{"formula": "wurtz-stannite Ag2CdGeS4", "case": "2p core orbital of sulfur, reference: 2H-TaS2, in space group 194", "xc": "r2SCAN", "core-electron binding energy (CEBE) measured from the VB top [eV]": 161.49, "core-level shift [eV]": 0.68, "initial-state contribution to the binding energy shift [eV]": 0.17, "final-state contribution to the core-level shift [eV]": 0.51}
{"formula": "ordered Mg0.5Zn0.5SiP2", "sg": "I-4, no. 82", "case": "2p3/2 core orbital of phosphorus", "xc": "HSE06", "core-electron binding energy (CEBE) measured from the VB top [eV]": 127.70}
{"formula": "antipolar orthorhombic HfO2", "case": "4f core orbital of hafnium, reference: hafnium, in space group 194", "xc": "r2SCAN", "core-electron binding energy (CEBE) measured from the VB top [eV]": 14.24, "core-level shift [eV]": 0.04, "initial-state contribution to the binding energy shift [eV]": -1.86, "final-state contribution to the core-level shift [eV]": 1.91}